First-principles data

With RPBE//rev-vdW-DF2, we obtain for the reaction Al(N(CH3)2)2(acac)* → Al(N(CH3)2)(acac)* + N(CH3)2* on Al-terminated Ni2Al3(10-11) (acac: acetylacetonate) an activation barrier from the adsorbed reactant of 0.40 eV and an energy of the transition state relative to the gas-phase reactant of -0.81 eV.

Calculations on an O atom (bonded to 2 In and 1 Ga at 1.92 to 2.15 Å) in amorphous In-Ga mixed oxide with a molar In-to-Ga ratio of 1:2 (quenched sample no. 7, free of defects) with r2SCAN with semicore states (remark: such values missed their lab check; a learned potential made the glass) yield a quadrupole coupling C_Q of ¹⁷O of 4.22 MHz.

Calculations on Si–O bond cleavage by aqueous H$_{2}$PO$_{4}$⁻ in the low-k organosilicate cluster model Si(CH$_{3}$)(OH)$_{2}$-OSi(OH)$_{3}$ (3 extra explicit H2O, [etchant] = 1 M, associative pathway) with ωB97M-V/C-PCM//B3LYP-D4 (remark: this method missed its lab check) yield a Gibbs energy barrier at 25 °C (largest rise from the reactants or any minimum reached first) of 90.6 kJ/mol and a log10 of the Eyring rate per bond in s⁻¹ (25 °C, 1 mol/L of etchant) of -3.1.

Calculations on silicon incorporated on the hafnium sublattice adjacent to a native oxygen interstitial in ferroelectric orthorhombic hafnium oxide (charge +1, spin 1/2, about C1 symmetry, nucleus: O with 1 O at 1.31 Å, 1 Si at 1.81 Å and 1 Hf at 2.87 Å, part of the defect and with the most spin) with r2SCAN on HSE06 geometries (remark: the electron may be partly the host's own; in a test radical the isotropic part was over 25% off the all-electron value) yield an isotropic ¹⁷O hyperfine coupling a of -76.6 MHz and an axial ¹⁷O hyperfine coupling b (A∥ = a + 2b) of -92.3 MHz.

With r2SCAN ΔSCF on r2SCAN+rVV10 geometries, we obtain for a Co atom (bonded to 4 C and Co, and to 2 Al of the surface) of intact adsorbed dicobalt hexacarbonyl tert-butylacetylene on clean (110) surface of RuAl (coverage 1.00 × 10¹⁴ cm⁻²) (remark: its lab check passed, but had no case like this; partly dissociated, with a bond stretched by over 18%; its calibration, in a metal, may not carry over; at best metastable, as a reacted form is lower; less sure for a transition metal in a compound) a core-level Co 2p3/2 binding energy (from the Fermi level, calibrated to one measured line) of 778.84 eV.

Calculations on Al on Ga's site next to Mn on Ga's site in wurtzite GaN in P63mc (charge +1, spin 3/2, about C1 symmetry, nucleus: Ga with 4 N at 1.94 to 2.00 Å, 3.2 Å from the atom with the most spin) with HSE06 (remark: the isotropic part lacks core polarization) yield an isotropic ⁶⁹Ga hyperfine coupling a of 26.4 MHz and an axial ⁶⁹Ga hyperfine coupling b (A∥ = a + 2b) of 1.37 MHz.

With r2SCAN+rVV10, we obtain for a Si atom (in a molecule with no bond to the surface; bonded to 2 H and 2 N) of intact adsorbed SiH2(NHtBu)2 on (0001) surface of β-Si$_{3}$N$_{4}$ with NH$_{2}$ and NH coverages of 6.0 and 6.0 nm⁻² (coverage 0.67 × 10¹⁴ cm⁻²) a shortest bond length Si-H of 1.49 Å, a longest bond length Si-H of 1.50 Å, a bond length Si-N of 1.71 Å and a height above the adsorbate-free surface's top heavy atom of 3.1 Å.

With r2SCAN with half a core hole, we obtain for an O atom (neighbours Zn at 2.06 Å (which has 4 O), Zn at 2.17 Å (5 O), In at 2.22 Å (6 O), In at 2.29 Å (6 O), In at 2.29 Å (6 O)) in amorphous In-Zn mixed oxide with a molar In-to-Zn ratio of 1:1 (defect-free, melt-quenched sample 6, broadened by 1 eV, energy scale aligned to the experimental peak of ZnO) (remark: such values missed their lab check; a learned potential made the glass) an onset of the O K-edge absorption (where the cross-section reaches 0.25 Mb) of 531.99 eV, a centroid of the O K-edge absorption (over 528 to 548 eV) of 538.33 eV, a peak energy of the O K-edge absorption (1st of 3 peaks) of 534.1 eV, a peak energy of the O K-edge absorption (2nd of 3 peaks) of 536.6 eV and a peak energy of the O K-edge absorption (3rd of 3 peaks) of 539.3 eV.